{"formula": "Hg3S2Cl2", "sg": "C222", "xc": "r2SCAN meta-GGA", "formation energy per atom [eV per atom]": -0.52}
{"formula": "MnFe2O4", "sg": "R3m", "case": "transition: Curie", "xc": "r²SCAN disordered spins, mean field", "mean-field T_C from the disordered local moment (DLM) state [K]": 1250}
{"formula": "half-Heusler LiMgBi", "xc": "r²SCAN+rVV10", "D_calc [g cm⁻³]": 5.18, "atomisation energy per atom [eV per atom]": 2.52}
{"formula": "BaLa2Be3Si3", "sg": "P-6m2", "xc": "r²SCAN+rVV10", "formation energy per atom [eV per atom]": -0.50}
{"formula": "Al3AsP2", "sg": "P42/mmc", "xc": "r2SCAN meta-GGA", "formation energy per atom [eV per atom]": -0.50}
{"formula": "CsTl4F5", "sg": "C2/m", "xc": "HSE06 hybrid DFT", "calculated E_gap [eV]": 3.37}
{"formula": "LaSiP3", "sg": "P21/c", "xc": "r2SCAN meta-GGA", "D_calc [g cm⁻³]": 3.90, "E_compound − E_competing phases [meV/atom]": 5, "atomisation energy per atom [eV per atom]": 4.62}
{"formula": "KNaMn2O4", "sg": "Pm", "xc": "r²SCAN+U", "atomic volume [A^3/atom]": 12.3}